[r2SCAN meta-GGA] CdAgBi (P63mc, no. 186) (remark: without LO-TO splitting): highest optical phonon frequency at Γ = 115 1/cm
[PET-OMat-S (machine-learned potential)] Co7Al (Fm-3m, no. 225), +1.5% [001] uniaxial strain (remark: without LO-TO splitting): highest optical phonon frequency at Γ = 363 1/cm